1. α-cristobalite SiO2(101) with 4.9 Si-CH3 per nm², surface Si atom (bonded to 3 O, and to F of the adsorbate; 2.3 Å below the adsorbate-free surface's top heavy atom) beside reacted XeF2 (split into CH3FXe (with CH3 from the slab, with no bond to the surface) and F (on Si)), coverage 0.61 per nm²: r2SCAN ΔSCF on r2SCAN+rVV10 geometries (remark: its lab check passed, but had no case like this; other products may be lower) Si 2p3/2 BE (vs. E_vac of the adsorbate-free surface, one-point calibration to experiment) 108.17 eV, Si 2p3/2 binding energy shift relative to the substrate peak 0.71 eV, Si 2p3/2 BE shift from the substrate line (initial-state part only) 0.47 eV, core-hole screening contribution to the Si 2p3/2 BE shift relative to the substrate signal 0.24 eV
2. hydroxylated α-Al2O3(0001) (15.3 bridging OH/nm²), Si atom (in C2H6Si; bonded to 2 C, and to 2 O of the surface) of the adsorbed product of the step O-H* + O-SiMe2(NMe2)* → (O)2SiMe2* + HNMe2 (earlier: SiMe2(NMe2)2 binds at O-H and loses NMe2 as HNMe2), adsorbed at an areal density of 0.73/nm²: PBEsol ΔSCF on r2SCAN+rVV10 geometries (remark: its lab check passed, but had no case like this; the product may have lower forms) Si 2p3/2 BE (vs. E_vac of the adsorbate-free surface, one-point calibration to experiment) 105.10 eV
3. clean CoSi2(111) surface with Si–Co–Si trilayer termination, surface Si atom (bonded to 3 Co and 3 Si, and to O of the adsorbate; 0.2 Å below the adsorbate-free surface's top heavy atom) beside intact adsorbed CF3COOH, adsorbed at an areal density of 0.91/nm²: PBEsol ΔSCF on r2SCAN+rVV10 geometries (remark: its lab check passed, but had no case like this; at best metastable, as a reacted form is lower) E_B(Si 2p3/2) (E_F = 0, calibrated to one experimental line) 99.89 eV, Si 2p3/2 binding energy shift relative to the substrate peak 0.31 eV
4. Si(100)-(2×1), with one Cl on each dimer atom, surface Si atom (bonded to 3 Si, and to I of the adsorbate; 1.9 Å below the adsorbate-free surface's top heavy atom) beside reacted SiH2I2 (split into ClH2ISi (with Cl from the slab, with no bond to the surface) and I (on Si)), coverage 0.85 per nm²: HSE06 ΔSCF on r2SCAN+rVV10 geometries (remark: its lab check passed, but had no case like this; other products may be lower) Si 2p3/2 BE (vs. E_vac of the adsorbate-free surface, one-point calibration to experiment) 105.69 eV, Si 2p3/2 binding energy shift relative to the substrate peak 0.62 eV
5. bare C54-TiSi2(001), Si atom (in Cl3Si; bonded to 3 Cl, and to Si of the surface) of reacted SiCl4 (split into Cl3Si (on Si and Ti) and Cl (on Ti)), coverage 0.64 per nm²: PBEsol ΔSCF on r2SCAN+rVV10 geometries (remark: its lab check passed, but had no case like this; the thin slab distorts; the surface is metastable, as it has a lower form; other products may be lower) E_B(Si 2p3/2) (E_F = 0, calibrated to one experimental line) 101.99 eV, Si 2p3/2 binding energy shift relative to the substrate peak 2.83 eV
6. Ir(111) with one fcc-bound O atom per four top-layer Ir atoms (2×2 periodicity), Si atom (bonded to 2 F, and to O and Ir of the surface) of intact adsorbed SiF2, adsorbed at an areal density of 0.98/nm²: r2SCAN ΔSCF on r2SCAN+rVV10 geometries (remark: its lab check passed, but had no case like this; a bond of the surface opens) E_B(Si 2p3/2) (E_F = 0, calibrated to one experimental line) 100.52 eV
7. clean NiSi(010) (Pnma setting, b the shortest axis), surface Si atom (bonded to 4 Ni and Si, and to Si of the adsorbate; 0.1 Å above the adsorbate-free surface's top heavy atom) beside reacted Si2Cl6 (split into Cl4Si2 (on Ni and Si) and 2 × Cl (on Si)), adsorbed at an areal density of 0.89/nm²: PBEsol ΔSCF on r2SCAN+rVV10 geometries (remark: its lab check passed, but had no case like this; the thin slab distorts; the surface is metastable, as it has a lower form; other products may be lower) E_B(Si 2p3/2) (E_F = 0, calibrated to one experimental line) 99.21 eV, Si 2p3/2 binding energy shift relative to the substrate peak -0.55 eV
8. clean NiAl(110) slab, Si atom (bonded to O and 3 C) of intact adsorbed SiMe3(OMe), adsorbed at an areal density of 1.08/nm²: RPBE ΔSCF on r2SCAN+rVV10 geometries (remark: its lab check passed, but had no case like this; the hole is probably overscreened in this small cell) E_B(Si 2p3/2) (E_F = 0, calibrated to one experimental line) 101.75 eV